glassy InGaZnO4, Zn atom (with a share of the trapped electrons; neighbours O at 1.99, 2.02 and 2.03 Å; nearest metal In at 2.55 Å; 5.51 Å from the defect) at interstitial H (charge -1; as a hydroxyl; nearest metals Zn at 2.5 Å, Ga at 2.6 Å, Ga at 2.6 Å, Zn at 2.7 Å and In at 3.0 Å) | DFT-r2SCAN (remark: a learned potential made the glass; it may ionize in a larger cell; metals trap two of the electrons, and in HSE06 such forms are almost never as stable as charge +1; includes a lasting rearrangement of the glass) | increase in s-electron count within the atomic sphere relative to the same atom without the defect 0.08